Compound	Space group	Theory	Remark	Result
interface of β-Al0.25In0.5Ga1.25O3 with β-Al0.75In0.5Ga0.75O3 grown on β-Al0.75In0.5Ga0.75O3(−201)	-	a dielectric-dependent hybrid + SOC	this method failed a lab check: barrier for holes	valence band lineup (β-Al0.25In0.5Ga1.25O3 measured from β-Al0.75In0.5Ga0.75O3) 0.0996 eV
GaAs0.375Sb0.625/Al0.6875Ga0.3125As0.4375Sb0.5625 on InP(001)	-	HSE06 + SOC	-	conduction band lineup (Al0.6875Ga0.3125As0.4375Sb0.5625 measured from GaAs0.375Sb0.625) 0.471 eV; valence band lineup (GaAs0.375Sb0.625 measured from Al0.6875Ga0.3125As0.4375Sb0.5625) 0.364 eV; calculated band gap E_g of GaAs0.375Sb0.625 0.648 eV; calculated band gap E_g of Al0.6875Ga0.3125As0.4375Sb0.5625 1.48 eV
orthorhombic ErIrOs(121) slab	Imma	DFT (r2SCAN)	-	electron work function 4.0 eV
hexagonal Ru (10-11)/rhombohedral Sr3P2O8 (0001) stack, coincidence cell 2	-	r2SCAN+rVV10	this method failed a lab check: work of separation	ideal work of separation 0.836 J/m²
Fm-3m BaF2(111) on P41212 TeO2(110)	-	r2SCAN+rVV10 with HSE06 band edges	-	valence band lineup (BaF2 measured from TeO2) -2.90 eV; conduction band lineup (BaF2 measured from TeO2) 1.81 eV
In0.375Ga0.625As0.875Sb0.125/AlAs0.5625Sb0.4375 on InP(001)	-	HSE06 + SOC	-	conduction band lineup (AlAs0.5625Sb0.4375 measured from In0.375Ga0.625As0.875Sb0.125) 0.774 eV; valence band lineup (In0.375Ga0.625As0.875Sb0.125 measured from AlAs0.5625Sb0.4375) 0.277 eV; calculated band gap E_g of In0.375Ga0.625As0.875Sb0.125 0.502 eV; calculated band gap E_g of AlAs0.5625Sb0.4375 1.55 eV
rhombohedral InPt3Sn(01-18) slab	R-3m	DFT (r2SCAN)	-	electron work function 4.6 eV
film of cubic CuCl (110) on cubic LaAlO3 (110)	-	r2SCAN+rVV10 with HSE06 band edges	-	valence band lineup (CuCl measured from LaAlO3) 2.73 eV; conduction band lineup (CuCl measured from LaAlO3) 0.222 eV
interface of In0.5Al0.375Ga0.125As with In0.625Al0.375As grown on InP(001)	-	HSE06 + SOC	-	conduction band lineup (In0.625Al0.375As measured from In0.5Al0.375Ga0.125As) -0.0126 eV; valence band lineup (In0.5Al0.375Ga0.125As measured from In0.625Al0.375As) -0.0327 eV; calculated band gap E_g of In0.5Al0.375Ga0.125As 1.19 eV; calculated band gap E_g of In0.625Al0.375As 1.15 eV
cubic Mo (110)/cubic ScPt (110) stack	-	r2SCAN+rVV10	-	ideal work of separation 3.59 J/m²; shortest interfacial contact distance 2.56 Å; contact potential 1.11 eV
tetragonal MnIr (112)/cubic ZnS (110) stack	-	r2SCAN+rVV10	-	shortest interfacial contact distance 2.24 Å; interfacial dipole shift -0.712 eV
trigonal In2O6Te	P321	DFT (r2SCAN)	-	V/N 12 A^3/atom